Calculated properties

Compound; Space group; Method; C K-edge linear dichroism [Mb]; Bethe-Salpeter exciton binding energy E_b of the first C 1s absorption peak [eV]
CAsOF7; P-1; BSE on r2SCAN; 29.40; 7.3
CO2; R-3m; BSE on r2SCAN; 26.30; 7.7